compound & symmetry & case & theory & ΔH$_f$ [eV/atom] & measured \\
\hline
Si$_4$TiVZr$_2$ & #47 & - & DFT (PBE) & -0.4 & - \\
lithium iron phosphate & #62 & - & PBE+U & -2.5 & formation enthalpy = -1616 kJ/mol, or -2.393 eV/atom (triphylite, 298 K) \\
In$_4$S$_2$SeTe & #156 & - & PET-OMat-S+D3(BJ) (machine-learned potential) & -0.5 & - \\
GeO$_7$SiY$_2$ & #12 & C2/m atomic arrangement with 100% mixed pairs & DFT (PBEsol) & -3.0 & - \\